## TiCoAl2 (space group P4/mmm)
HSE06 results
electronic density of states near the Fermi level (within about 0.2 eV): 0.348 states/eV per atom
average Fermi velocity: 6.964 10⁵ m/s

## TiSnZrS3Se3 (space group No. 146)
SevenNet-l3i5+D3(BJ) (machine-learned potential) results
formation enthalpy: -1.04 eV atom⁻¹

## MnRhAsO (space group No. 59), up-up-down-down magnetic structure
LDA results
remark: doubtful
E − E(FM start): -41.29 meV per Mn atom

## Y3Pt2Au3 (space group P-62m)
TPSS results
electronic density of states near the Fermi level (within about 0.2 eV): 0.647 states/eV per atom

## Pb3Be3S2Se4 (space group No. 8), uniaxially strained by -1.5% along [010]
PBEsol+D3(BJ) results
atomic volume: 22.8 Å³ per atom

## Ba2Bi2O5 (space group Ima2), -3% biaxial strain in the (001) plane
HSE06 results
cell parameter a: 15.53 Å
cell length b: 6.383 Å
c-axis length: 6.920 Å
theoretical density: 7.482 g/cm3
mean distance to the closest neighbouring atom: 2.182 Å
shortest Bi nearest-neighbour distance: 2.035 Å

## C30H16N9 (space group No. 2), pressure: 2 GPa
rVV10 results
largest local magnetic moment (spin contribution): 0.026 μ_B

## MgSc2GeO6 (space group No. 146)
MACE-MPA-0 (machine-learned potential) results
C44: 84.06 GPa
ν_H: 0.266
longitudinal sound velocity v_l (polycrystalline): 7.905 km s⁻¹
polycrystalline shear wave velocity: 4.462 km s⁻¹
θ_D^el: 665.5 K

## lutetium scandium germanide (Lu3ScGe4) (space group No. 8), under biaxial strain of -1% in the (010) plane
GGA-PBEsol results
atomic volume: 19.7 Å³ per atom

## intermetallic MnRhNi6 (space group No. 69)
GGA-PBEsol results
total magnetic moment per atom: 0.93 μB/atom

## intermetallic FePt4Ni4 (space group No. 139), -2.4% uniaxial deformation along [100], cell otherwise fixed
GGA-PBEsol results
electronic density of states near the Fermi level (within about 0.2 eV): 0.958 states/eV per atom
spin polarization near E_F: -21.12 %
largest local magnetic moment (spin contribution): 2.914 μ_B
elastic strain energy: 10.31 meV/atom
applied uniaxial stress (σ > 0 for tension): -10.97 GPa

## C6H12N4O8Sn (space group No. 2)
HSE06+D3(BJ) results
calculated E_g (direct): 4.113 eV

## intermetallic FePtCuNi2 (space group No. 8), R3m-ordered, unlike-pair fraction 20%
TASK results
total magnetic moment per atom: 0.94 μB/atom

## barium calcium silver arsenide (BaCaAg2As2) (space group No. 164), uniaxially strained by -0.75% along [11-20]
GW (G0W0 from HSE06) results
calculated bandgap energy: 0.48 eV

## C18H10Cl2O2S2 (space group No. 2), -3.6% uniaxial deformation along [100], cell otherwise fixed
HISS results
remark: doubtful
hole effective mass m_h* harmonically averaged over directions: 6.476 m_0

## TaMn2AlB4 (space group Pmmm)
LDA results
total magnetic moment per atom: 0.19 μB/atom